Calculated properties

Crystal & Functional & Favored charge state with the Fermi energy at the gap centre [e] & q_max (stable charge states) [e] & Lowest accessible stable charge state q [e] \\
\hline
substitutional Hf on the W site in freestanding 2H-WSe2 monolayer & HSE06 hybrid DFT & -1 & 0.00 & -2 \\
interstitial S atom inside a free-standing 2H-WS2 monolayer at +2% biaxial strain & HSE06 hybrid DFT & 0.00 & 1 & 0.00 \\
sulfur vacancy in free-standing single-layer 2H-MoS2 & HSE06 hybrid DFT & 0.00 & 0.00 & -1 \\